{"formula": "V₅SiB₂", "sg": "I4/mcm, no. 140", "xc": "r2SCAN", "shear modulus G [GPa]": 187, "Young modulus [GPa]": 445}
{"formula": "Zr2FeCo3", "sg": "R-3m", "case": "(21-31) surface", "xc": "r2SCAN", "work function [eV]": 3.80}
{"formula": "NdOsI", "sg": "P3̄m1, no. 164", "xc": "optB88-vdW", "remark": "4f moments left out", "net magnetization [μB per atom]": 0.00}
{"formula": "Tb₂Rh₃Ga₅", "sg": "Ibam, no. 72", "xc": "r2SCAN", "ΔEf [eV atom⁻¹]": -0.88}